Ag impurity in the Σ5 (001) twist GB of bcc Mo, one solute atom per 0.99 nm²
functional: RPBE
remark: only its sign in r2SCAN was checked against measurements
solute-induced change in the work of separation per solute atom in the Rice-Wang model, lowest-energy site on either fracture surface (negative = embrittling): -1.72 eV

Ti in the Σ5 (001) twist grain boundary of FCC Cu, one solute atom per 0.64 nm²
functional: DFT-r2SCAN
remark: only its sign was checked against measurements
solute-induced change in the work of separation per solute atom in the Rice-Wang model, solute staying where cleavage leaves it (negative = embrittling): 0.54 eV
Δ(2γ_int), solute left at its as-cleaved site: 0.14 J/m2